Q: What does DFT-r2SCAN give for Sb on Si's site next to interstitial N in diamond cubic Si (Fd-3m) (in its lowest form at each charge)?
A: The relaxation volume (charge +1, Fermi level at the valence band top) is 17.6 Å³, the relaxation volume (charge +1, Fermi level at the conduction band bottom) is 14.7 Å³, the slope of the formation energy with tensile biaxial strain in the (001) plane (charge +1, Fermi level at the valence band top, minimum over orientations) is -215 meV/%, the slope of the formation energy with tensile biaxial strain in the (001) plane (charge +1, Fermi level at the valence band top, maximum over orientations) is 26 meV/%, the slope of the formation energy with tensile strain under uniaxial stress along [110] (charge +1, Fermi level at the valence band top, minimum over orientations) is -108 meV/% and the slope of the formation energy with tensile strain under uniaxial stress along [110] (charge +1, Fermi level at the valence band top, maximum over orientations) is 68 meV/%.

Task: estimate the DFT-HSE06 result for the complex formed by Mg-site Sc and Mg-site Ti in MgO (Fm-3m, cubic) (global-minimum configuration found for each charge state) (remark: not checked against measurements).
Answer: relaxation volume (charge +1, Fermi level at the valence band top) 7.2 Å³ and relaxation volume (charge +1, Fermi level at the conduction band bottom) 17.6 Å³

Q: What does DFT-r2SCAN give for a substitutional Fe atom in diamond (C) (global-minimum configuration found for each charge state)?
A: The relaxation volume (charge -1, Fermi level at the valence band top) is 8.7 Å³, the relaxation volume (charge -1, Fermi level at the conduction band bottom) is 7.9 Å³, the slope of the formation energy with tensile biaxial strain in the (001) plane (charge -1, Fermi level at the valence band top) is -437 meV/%, the slope of the formation energy with tensile strain under uniaxial stress along [110] (charge -1, Fermi level at the valence band top, minimum over orientations) is -251 meV/% and the slope of the formation energy with tensile strain under uniaxial stress along [110] (charge -1, Fermi level at the valence band top, maximum over orientations) is -181 meV/%.

Task: estimate the DFT-r2SCAN result for the complex formed by Al-site Y and an Al vacancy in alpha-Al2O3 (R-3c, rhombohedral) (global-minimum configuration found for each charge state) (remark: not checked against measurements).
Answer: relaxation volume (charge -1, Fermi level at the valence band top) 15.9 Å³, relaxation volume (charge -1, Fermi level at the conduction band bottom) 8.0 Å³, slope of the formation energy with tensile biaxial strain in the (001) plane (charge -1, Fermi level at the valence band top) -361 meV/%, slope of the formation energy with tensile strain under uniaxial stress along [100] (charge -1, Fermi level at the valence band top, minimum over orientations) -212 meV/% and slope of the formation energy with tensile strain under uniaxial stress along [100] (charge -1, Fermi level at the valence band top, maximum over orientations) -38 meV/%

Q: What does DFT-r2SCAN give for the complex formed by Al-site Si and Al-site Ti in wurtzite AlN (global-minimum configuration found for each charge state) (remark: not checked against measurements)?
A: The relaxation volume (charge -1, Fermi level at the valence band top) is 5.2 Å³, the relaxation volume (charge -1, Fermi level at the conduction band bottom) is -1.5 Å³, the slope of the formation energy with tensile biaxial strain in the (001) plane (charge -1, Fermi level at the valence band top) is -268 meV/%, the slope of the formation energy with tensile strain under uniaxial stress along [100] (charge -1, Fermi level at the valence band top, minimum over orientations) is -110 meV/% and the slope of the formation energy with tensile strain under uniaxial stress along [100] (charge -1, Fermi level at the valence band top, maximum over orientations) is -78 meV/%.

Task: estimate the DFT-r2SCAN result for one extra P atom in ZrSi2 (Cmcm, orthorhombic) (in a Si site, the original Si pushed off it) (remark: a host atom left its site as it relaxed).
Answer: relaxation volume (216-site supercell) 15.7 Å³, distance from the defect atom to the nearest Si atom 2.35 Å and Bader charge of the P defect atom -1.33 e

Task: estimate the DD-r²SCAN result for the complex formed by Ga-site Mg and N-site P in alpha-GaN (global-minimum configuration found for each charge state) (remark: not checked against measurements).
Answer: relaxation volume (charge 0) 16.1 Å³, slope of the formation energy with tensile biaxial strain in the (001) plane (charge 0) -441 meV/% and slope of the formation energy with tensile strain under uniaxial stress along [100] (charge 0) -148 meV/%

Task: estimate the DFT-r2SCAN result for Cl hopping between interstitial positions in Nb2N (P-31m, trigonal) (in its stable configuration Cl displaces N and occupies its site, at the highest-energy transition state for 3D diffusion, Cl coordinated by 5 Nb and 3 N) (remark: rough, from a coarse k-mesh).
Answer: relaxation volume 21.7 Å³

Q: What does DFT-HSE06 give for the complex formed by O-site C and Zr-site Y in ordered Hf0.5Zr0.5O2 (Pc, monoclinic) (ordered phase of the alloy, minimum-energy defect configuration at each q) (remark: not checked against measurements)?
A: The relaxation volume (charge -1, Fermi level at the valence band top) is 10.1 Å³, the relaxation volume (charge -1, Fermi level at the conduction band bottom) is 8.4 Å³, the slope of the formation energy with tensile biaxial strain in the (001) plane (charge -1, Fermi level at the valence band top) is -82 meV/% and the slope of the formation energy with tensile strain under uniaxial stress along [100] (charge -1, Fermi level at the valence band top) is -56 meV/%.

Q: What does DFT-r2SCAN give for the complex formed by Si-site Zr and a K interstitial in quartz (SiO2) (P3221, trigonal) (global-minimum configuration found for each charge state) (remark: depends on the cell's size; not checked against measurements)?
A: The relaxation volume (charge +1, Fermi level at the valence band top) is 49.4 Å³, the relaxation volume (charge +1, Fermi level at the conduction band bottom) is 64.3 Å³, the slope of the formation energy with tensile biaxial strain in the (001) plane (charge +1, Fermi level at the valence band top) is -221 meV/%, the slope of the formation energy with tensile strain under uniaxial stress along [100] (charge +1, Fermi level at the valence band top, minimum over orientations) is -138 meV/% and the slope of the formation energy with tensile strain under uniaxial stress along [100] (charge +1, Fermi level at the valence band top, maximum over orientations) is -5 meV/%.

Q: What does DFT-r2SCAN give for the complex formed by Ge-site Si and an O vacancy in tetragonal GeO2 (global-minimum configuration found for each charge state) (remark: not checked against measurements)?
A: The relaxation volume (charge 0) is -0.7 Å³, the slope of the formation energy with tensile biaxial strain in the (001) plane (charge 0) is -128 meV/% and the slope of the formation energy with tensile strain under uniaxial stress along [100] (charge 0) is -34 meV/%.

Q: What does DFT-HSE06 give for the complex formed by Hf-site Mg and Hf-site Ta in monoclinic HfO2 (P21/c, monoclinic) (global-minimum configuration found for each charge state) (remark: not checked against measurements)?
A: The relaxation volume (charge -1, Fermi level at the valence band top) is -3.5 Å³, the relaxation volume (charge -1, Fermi level at the conduction band bottom) is -3.6 Å³, the slope of the formation energy with tensile biaxial strain in the (001) plane (charge -1, Fermi level at the valence band top) is 48 meV/% and the slope of the formation energy with tensile strain under uniaxial stress along [100] (charge -1, Fermi level at the valence band top) is -19 meV/%.

Task: estimate the DFT-HSE06 result for the complex formed by Si-site P and a Hf vacancy in HfSiO4 (I41/amd, tetragonal) (global-minimum configuration found for each charge state) (remark: not checked against measurements).
Answer: relaxation volume (charge -3, Fermi level at the valence band top) 8.8 Å³, relaxation volume (charge -3, Fermi level at the conduction band bottom) -3.0 Å³, slope of the formation energy with tensile biaxial strain in the (001) plane (charge -3, Fermi level at the valence band top) -157 meV/%, slope of the formation energy with tensile strain under uniaxial stress along [100] (charge -3, Fermi level at the valence band top, minimum over orientations) -98 meV/% and slope of the formation energy with tensile strain under uniaxial stress along [100] (charge -3, Fermi level at the valence band top, maximum over orientations) -51 meV/%

Task: estimate the DFT-r2SCAN result for As on Si's site next to Mg on Si's site in 4H-SiC (P63mc) (in its lowest form at each charge) (remark: not checked against measurements).
Answer: relaxation volume (charge -1, Fermi level at the valence band top) 9.6 Å³, relaxation volume (charge -1, Fermi level at the conduction band bottom) 9.2 Å³, slope of the formation energy with tensile biaxial strain in the (001) plane (charge -1, Fermi level at the valence band top) -229 meV/%, slope of the formation energy with tensile strain under uniaxial stress along [100] (charge -1, Fermi level at the valence band top, minimum over orientations) -94 meV/% and slope of the formation energy with tensile strain under uniaxial stress along [100] (charge -1, Fermi level at the valence band top, maximum over orientations) -90 meV/%

Q: What does DFT-r2SCAN give for P migration by the interstitial mechanism in Ni3Si (Pm-3m) (on the way P takes a site of Ni and pushes that atom out, at the highest saddle for diffusion in three dimensions, P next to 8 Ni and 4 Si, host Ni displaced off the lattice sites) (remark: rough, from a coarse k-mesh)?
A: The relaxation volume is 21.3 Å³.

Task: estimate the DFT-r2SCAN result for the complex formed by Al-site Si and Al-site Si in zinc-blende AlAs (global-minimum configuration found for each charge state) (remark: not checked against measurements).
Answer: relaxation volume (charge 0) -5.1 Å³, slope of the formation energy with tensile biaxial strain in the (001) plane (charge 0, minimum over orientations) 10 meV/%, slope of the formation energy with tensile biaxial strain in the (001) plane (charge 0, maximum over orientations) 33 meV/%, slope of the formation energy with tensile strain under uniaxial stress along [110] (charge 0, minimum over orientations) -21 meV/% and slope of the formation energy with tensile strain under uniaxial stress along [110] (charge 0, maximum over orientations) 35 meV/%